Hf2ZrSnS8 (space group C2/m), ultrathin sheet, 3 monolayers by r2SCAN+D3(BJ) → average electron effective mass 0.38 m_0
Ga2SiGeO6 (space group P31m) by DFT-LDA → average electron effective mass 0.31 m_0
CsTaP2O8 (space group C2/m) by r2SCAN+rVV10 (remark: doubtful) → average electron effective mass 1.36 m_0
Ba4Zn2PNAs2 (space group Pm) by r2SCAN meta-GGA (remark: doubtful) → average electron effective mass 0.33 m_0
MgGaAlSe3Te (space group P1) by r2SCAN meta-GGA → average electron effective mass 0.24 m_0
CaCdC4N4S4 (space group C2) by DFT-LDA (remark: doubtful) → average electron effective mass 1.64 m_0
SnSSe (space group C2/m) by r2SCAN+D3(BJ) (remark: doubtful) → average electron effective mass 0.63 m_0
Pb4SnSe5 (space group Immm) by GAM (remark: doubtful: the gap is so narrow that the bands may be inverted) → average electron effective mass 0.12 m_0
In2Al3GaSe6 (space group Cm) by r2SCAN+D3(BJ) → average electron effective mass 0.34 m_0
Pb3CdS2Se2 (space group R-3m) by DFT (PBEsol) → average electron effective mass 0.21 m_0
Hf2Ti2SnS10 (space group C2/m) by r2SCAN+D3(BJ) (remark: doubtful) → average electron effective mass 0.75 m_0
ordered GaSe0.5S0.5 (space group R3m) by DFT-LDA (remark: doubtful) → average electron effective mass 0.34 m_0